[HSE] hexagonal GaN, complex formed by a P dopant on a N site and interstitial N (P_N–N_i), charge 0, spin 1/2, about Cs symmetry, nucleus: Ga with 3 N at 1.92 to 1.97 Å and 1 P at 2.18 Å, 2.18 Å from the atom with the most spin: ⁶⁹Ga quadrupolar coupling constant CQ = 17.7 MHz, electric field gradient asymmetry parameter = 0.18, atomic spin population (Voronoi partitioning) = 0.013 electrons, s-orbital spin population in the atom's PAW sphere = -0.004 electrons, net p-electron spin within the atom's projector augmented-wave sphere = -0.010 electrons, d contribution to the site's PAW-sphere spin magnetisation = 0.009 electrons